Simulation summary

At the PBE+U level, Gd3WB6Si (Cmcm) shows a heat of formation of -0.5 eV/atom.